First-principles data

[r2SCAN] N on O's site in amorphous InGaZnO4 of low density (5.53 g/cm³), at an O site originally bonded to Zn at 1.96 Å, In at 2.05 Å, In at 2.07 Å (remark: a learned potential made the glass; not checked against measurements, and a related check on crystals missed; the RPA puts such levels lower in energy; one site in one model; includes a lasting rearrangement of the glass): (+/-) charge transition level below the CBM = 0.86 eV